DFT results

According to PBE, KLaHf₂O₆ in P4/mmm has a calculated band gap of 3.43 eV.
At the PW91 level, a sheet of TaWSe4 (+2% uniaxial strain in its plane, at right angles to a shortest lattice vector, other dimensions held) shows a work function of 5.33 eV.
According to PET-MAD-S 1.6+D3(BJ) (machine-learned potential), AsSbSeTe₂ in Cm has an energy of formation of -0.12 eV/atom.
At the PBEsol level, TiTa₂NbC₄ in P2/m (+0.75% biaxial strain in the (001) plane) shows a volume of 10.8 Å³/atom.
At the PBE level, Au₃AgSn₄ in P2/m shows an energy of formation of -0.14 eV/atom.
At the MACE-MPA-0 (machine-learned potential) level, TiBiFe₂O₆ in R3 shows a volume of 12.2 Å³/atom.
At the PET-OMAD-S (machine-learned potential) level, InGa2Bi3 in P3m1 (+2.25% biaxial strain in the (10-10) plane) shows a volume of 34.6 Å³/atom.
At the PBEsol level, KLaSn₂O₆ in P4/mmm shows an energy of formation of -2.21 eV/atom.
At the r2SCAN level, NaLiTe in P4/nmm shows an elastic constant C13 of 15.54 GPa, an elastic constant C33 of 42.57 GPa, an elastic constant C44 of 15.72 GPa, a Poisson's ratio (Hill average) of 0.237, a longitudinal speed of sound in a polycrystal of 3.632 km/s and a transverse speed of sound in a polycrystal of 2.134 km/s.
According to r2SCAN, TiZrMoSi₆ in P2 has a density of 5.102 g/cm³, a mean distance to the nearest neighbour of 2.555 Å, a lattice constant a of 4.770 Å, a lattice constant b of 6.594 Å, a lattice constant c of 4.786 Å and a β of the conventional cell of 119.2 °.
At the SevenNet-l3i5 (machine-learned potential) level, RbKMg₂F₆ in Fm3̄m shows a shear modulus (Hill average) of 41.68 GPa, a Young's modulus (Hill average) of 102.9 GPa, an elastic constant C11 of 115.8 GPa, an elastic constant C12 of 39.05 GPa, an elastic constant C44 of 44.05 GPa and a Poisson's ratio (Hill average) of 0.235.
At the PET-OMat-S (machine-learned potential) level, WMoN₂ in P3m1 (-2.4% biaxial strain in the (0001) plane) shows an energy relative to the unstrained cell of 29.24 meV/atom and a mean in-plane stress, positive in tension of -19.70 GPa.
According to r2SCAN, orthorhombic LaYO3 in Pnma (started as Pnma) has an energy of formation of -3.83 eV/atom.
According to LAK, a sheet of GeBi2STe3 (remark: doubtful) has an ionization energy of 5.28 eV.
According to PET-OMat-S (machine-learned potential), ZnCdSeTe in Pmm2 (+2% uniaxial strain along [010]) has an energy relative to the unstrained cell of 1.920 meV/atom and a uniaxial stress, positive in tension of 1.025 GPa.
At the PBEsol level, CaHfO₂S in P4/mmm shows an elastic constant C33 of 199.8 GPa, an elastic constant C44 of 36.77 GPa, a Poisson's ratio (Hill average) of 0.269, a longitudinal speed of sound in a polycrystal of 6.319 km/s, a transverse speed of sound in a polycrystal of 3.554 km/s and an elastic Debye temperature of 459.7 K.